Computed values

| Formula | Space group | System | Theory | Result |
|---|---|---|---|---|
| Ta<sub>2</sub>N (tantalum heminitride) | P-31m | V_N–S complex, the lowest of the inequivalent N sites, S next to 6 Ta | DFT (r2SCAN) | energy quantum of the softest of the three localised sulfur vibrations with the host held fixed 56 meV; S LVM energy (middle of 3 modes, fixed host) 56 meV; vibrational quantum hν of S in a rigid host (stiffest of three modes) 57 meV |
| Ti | P63/mmc | S migration by the interstitial mechanism, at the highest saddle for diffusion within the (001) plane, S next to 6 Ti, host Ti displaced off the lattice sites | DFT (r2SCAN) | lower S vibrational frequency ħω normal to the jump path in a rigid host lattice 41 meV; energy ħω of the higher of the two S modes transverse to the diffusion path (frozen lattice) 57 meV |